Simulation summary

r2SCAN molecular dynamics run on chlorinated rutile TiO2(110), with 2.6 terminal Cl and 2.6 bridging Cl per nm², recoil ejection of TiCl from the surface, single 23.34 eV recoil event, entire TiCl fragment knocked perpendicularly away from the surface, initially held by 5 Ti–O bonds with its Ti atom 2.21 Å lower than the highest atom, lateral cell area 1.15 nm², 0 K finished: magnetic moment within the TiCl's atomic spheres (at 71.56 fs) = 1.72 μB, magnetic moment within the TiCl's atomic spheres (at 88.51 fs) = 1.80 μB, magnetic moment within the TiCl's atomic spheres (at 110.74 fs) = 1.61 μB, magnetic moment within the TiCl's atomic spheres (at 132.77 fs) = 1.66 μB, magnetic moment within the TiCl's atomic spheres (at 159.53 fs) = 1.91 μB